Computed values

NaLiFe2Cl8 (space group I-4m2) | r2SCAN+U+rVV10 | effective mass of holes in the a–b plane: 6.4 m_0 | c-axis hole mass m$_h$,c: 4.2 m_0
monoclinic C$_{15}$H$_{14}$ClN$_5$O$_4$ (space group C2/c) | r2SCAN+rVV10 | average QTAIM charge of C: 0.34 e | average QTAIM charge of H: 0.18 e | average QTAIM charge of O: -1.06 e | average QTAIM charge of N: -1.34 e | average QTAIM charge of Cl: 3.30 e
La3Ni3Ge (space group C2/m) | r2SCAN meta-GGA | PDOS(E$_F$) of lanthanum 5d orbitals per eV per atom of La: 0.98 | PDOS(E$_F$) of lanthanum 4f orbitals per eV per atom of La: 0.10 | PDOS(E$_F$) of nickel 3d orbitals per eV per atom of Ni: 0.50 | PDOS(E$_F$) of germanium 4s orbitals per eV per atom of Ge: 0.041 | PDOS(E$_F$) of germanium 4p orbitals per eV per atom of Ge: 0.66
Rb3NaPb4 (space group Cmcm) | r2SCAN meta-GGA | energy above hull (E$_{hull}$): 0.0 meV atom⁻¹ | E$_{coh}$: 2.18 eV/atom | calculated density: 5.49 g/cm³ | ΔE$_f$ with SOC: -0.380 eV/atom